Simulation summary

Within r²SCAN+rVV10//rev-vdW-DF2, CO(ads) → C(ads) + O(ads) on Rh(111) (remark: not checked against measurements; the slab's lower magnetic state isn't used) is found to have a reaction energy (each species adsorbed separately) of 0.79 eV.